First-principles data

low-density amorphous structure of InGaZnO4 at 5.24 grams per cubic centimetre, O atom (neighbours Ga at 1.91 Å (which has 4 O), Zn at 1.95 Å (4 O), In at 2.17 Å (5 O)), quenched sample no. 1, free of defects / r2SCAN ΔSCF (remark: not checked against measurements; a learned potential made the glass) / O 1s core-level binding energy shift relative to the O average in the defect-free film 0.33 eV
Si(100)-(2×1):Cl with Cl–Si–Si–Cl dimers, O atom (in H2O, which has no bond to the surface; bonded to 2 H; donating an H bond to Cl) of reacted H2O2 (split into H2O (with no bond to the surface) and O (on Si)), at a coverage of 0.85/nm² / r2SCAN ΔSCF on r2SCAN+rVV10 geometries (remark: not checked against measurements; other products may be lower) / O 1s binding energy shift relative to the O atom bonded to H and O in gas-phase H2O2 -2.75 eV / initial-state part of the O 1s shift (relative to O bonded to H and O in gaseous H2O2) -1.01 eV / final-state (screening) part of the O 1s shift (relative to O bonded to H and O in gaseous H2O2) -1.74 eV
dried a-SiO2 with strained, exposed Si atoms and 1.4 free OH groups per nm², O atom (bonded to P, and to Si of the surface) of intact adsorbed BuPO3H2, at a coverage of 0.69/nm² / HSE06 ΔSCF on r2SCAN+rVV10 geometries (remark: not checked against measurements; one small patch, and a learned potential made the glass; the surface is metastable, as it has a lower form; at best metastable, as a reacted form is lower) / core-level O 1s binding-energy shift (relative to O bonded to P in gaseous BuPO3H2) 2.38 eV
monoclinic ZrO2(010) between TiN(001) electrodes with 5.5 more O per nm², O atom (bonded to 1 Ti at 1.77 Å and 1 Zr at 1.99 Å with an angle of 143°; 3.9 Å from the defect's centre; 1.8 Å into the monoclinic ZrO2(010) from the electrode's outer plane) at Al on Zr's site (3.4 Å into the monoclinic ZrO2(010) from the electrode's outer plane) in a stack / r2SCAN ΔSCF (remark: atoms' shifts narrowly missed their lab check; one small model of the interface; includes a wider rearrangement of the stack; atoms move off their sites; the shift's zero is unsure by a few tenths of an eV) / ΔBE(O 1s) vs. the defect-free m-ZrO2(010) mean at 3–5.5 Å from the metal -0.91 eV
Si(001)–SiO2 interface subjected to a biaxial compression of 1.5%, O atom (bonded to 2 Si at 1.63 to 1.69 Å with an angle of 117°; 3.3 Å from the defect's centre; 0.5 Å into the Si from the interface) at a Si dangling bond (backed by three Si, a model of the Pb1 centre) (charge 0; spin moment 1 μB; 1.0 Å into the Si from the interface) in a stack / HSE06 ΔSCF (remark: atoms' shifts narrowly missed their lab check; one small model of the interface; the mean of any spin-split line) / E_B(O 1s, with defect) − E_B(O 1s, same atom without defect) -0.01 eV
a-Si3N4 with 4.3 NH2/nm² and 4.3 NH/nm², O atom (bonded to N and Si of the surface) of adsorbed atomic O, at a coverage of 0.86/nm² / HSE06 ΔSCF on r2SCAN+rVV10 geometries (remark: not checked against measurements; one small patch, and a learned potential made the glass; the surface is metastable, as it has a lower form; a bond of the surface opens; less sure, as electrons probably drifted into a level that the hole pulls down) / XPS chemical shift of O 1s vs. O bonded to 2 H in H2O(g) -4.01 eV
amorphous In-Zn oxide (In:Zn = 1:3), O atom (neighbours Zn at 1.91 Å (which has 3 O), Zn at 2.01 Å (4 O), Zn at 2.08 Å (4 O), Zn at 2.11 Å (4 O), Zn at 2.47 Å (5 O)), defect-free, quenched sample 3 / HSE06 ΔSCF on r2SCAN geometries (remark: not checked against measurements; a learned potential made the glass) / O 1s core-level binding energy shift relative to the O average in the defect-free film 0.01 eV
amorphous HfO2/monolayer MoS2 stack, O atom (bonded to 1 O at 1.46 Å and 3 Hf at 2.21 to 2.38 Å; 1.5 Å from the defect's centre; 2.7 Å into the amorphous HfO2 from the interface) at an O dangling bond (backed by two Hf) (charge +1; 1.8 Å into the amorphous HfO2 from the interface) in a stack / PBEsol ΔSCF on HSE06+D3(BJ) geometries (remark: atoms' shifts narrowly missed their lab check; one small model of the interface) / O 1s binding energy shift relative to the average inside the defect-free amorphous HfO2 2.43 eV / initial-state part of ΔE_B(O 1s) w.r.t. the mean E_B of interior sites in amorphous HfO2 with the defect absent 2.56 eV / O 1s CLS, screening part (ref. mean line inside defect-free a-HfO2) -0.13 eV
a-SiO2-coated a-InGaZnO4, O atom (bonded to 1 H at 0.97 Å, 1 Zn at 2.13 Å and 2 In at 2.25 to 2.29 Å; bonded to the added H; 2.4 Å into the amorphous InGaZnO4 from the interface) at a Ga vacancy with added H (charge 0; 2.8 Å into the amorphous InGaZnO4 from the interface) in a stack / PBEsol ΔSCF on HSE06 geometries (remark: atoms' shifts narrowly missed their lab check; one small model of the interface; includes a wider rearrangement of the stack) / O 1s binding energy shift relative to the average inside the defect-free amorphous InGaZnO4 1.07 eV / initial-state part of ΔE_B(O 1s) w.r.t. the mean E_B of interior sites in amorphous InGaZnO4 with the defect absent 0.35 eV / O 1s CLS, screening part (ref. mean line inside defect-free a-InGaZnO4) 0.72 eV
tetragonal GeO2, complex of arsenic on the germanium site and a hydrogen interstitial, charge 0, atom: O with 1 H at 0.98 Å, 2 Ge at 1.92 Å, 1 As at 2.31 Å and 1 O at 2.44 Å, 1.0 Å from the defect / PBEsol ΔSCF on r2SCAN geometries (remark: such values missed their lab check) / ΔE_B(O 1s) relative to the perfect crystal 1.03 eV
bare Rh(111), O atom (bonded to Ru, and to 2 Rh of the surface; one of 2 alike) of intact adsorbed RuO4, coverage 1.01 per nm² / r2SCAN ΔSCF on r2SCAN+rVV10 geometries (remark: not checked against measurements; partly dissociated, with a bond stretched by over 18%; at best metastable, as a reacted form is lower) / O 1s binding energy plus the adsorbate-free surface's work function minus the 1s binding energy of O bonded to Ru in gaseous RuO4 -4.61 eV / ΔBE_initial(O 1s) vs. O bonded to Ru in RuO4(g), with Φ of the adsorbate-free surface added -1.01 eV / core-hole screening part of the O 1s CLS relative to O bonded to Ru in an isolated RuO4 molecule, with the pre-adsorption surface work function added to the binding energy -3.60 eV
hexagonal La2O3 in P-3m1, Ge on La's site, charge +1, atom: O with 1 Ge at 1.78 Å and 3 La at 2.59 to 2.80 Å, 1.8 Å from the defect / PBEsol ΔSCF on r2SCAN geometries (remark: such values missed their lab check) / O 1s BE shift referenced to the same crystallographic site in the pristine host 1.18 eV / O 1s binding energy minus its site-averaged value in the defect-free lattice 1.31 eV
clean (0001) surface of cobalt, O atom (bonded to O, and to Co of the surface) of intact adsorbed O2, at a coverage of 1.19/nm² / r2SCAN ΔSCF on r2SCAN+rVV10 geometries (remark: not checked against measurements; at best metastable, as a reacted form is lower) / ΔE_B(O 1s) relative to O bound to 2 H in H2O(g), with the adsorbate-free work function φ added to the Fermi-referenced E_B -4.95 eV / oxygen 1s chemical shift (initial-state part, relative to oxygen bonded to 2 H in H2O vapour, after adding the work function of the surface without adsorbates) 1.67 eV / relaxation contribution to the O 1s chemical shift relative to O bonded to 2 H in the free H2O molecule, after addition of the adsorbate-free substrate's work function -6.62 eV
bare Mo(110), O atom (bonded to 3 Mo of the surface; one of 2 alike) of reacted RuO4 (split into ORu (on Mo) and 3 × O (on Mo)), coverage 0.89 per nm² / r2SCAN ΔSCF on r2SCAN+rVV10 geometries (remark: not checked against measurements; other products may be lower) / O 1s binding energy plus the adsorbate-free surface's work function minus the 1s binding energy of O bonded to Ru in gaseous RuO4 -4.53 eV / ΔBE_initial(O 1s) vs. O bonded to Ru in RuO4(g), with Φ of the adsorbate-free surface added -1.54 eV / core-hole screening part of the O 1s CLS relative to O bonded to Ru in an isolated RuO4 molecule, with the pre-adsorption surface work function added to the binding energy -2.99 eV
corundum (Al2O3), complex of carbon on the aluminum site and chlorine on the oxygen site, charge +2, atom: O with 1 C at 1.30 Å and 2 Al at 1.97 to 2.06 Å, 1.3 Å from the defect / HSE06 ΔSCF on r2SCAN geometries (remark: such values missed their lab check) / ΔE_B(O 1s) relative to the perfect crystal 3.15 eV
amorphous indium-gallium oxide (3:1 In:Ga), O atom (neighbours Ga at 1.90 Å (which has 4 O), In at 2.11 Å (5 O), In at 2.25 Å (6 O), In at 2.33 Å (6 O)), quenched sample no. 3, free of defects / HSE06 ΔSCF on r2SCAN geometries (remark: not checked against measurements; a learned potential made the glass) / O 1s core-level binding energy shift relative to the O average in the defect-free film 0.49 eV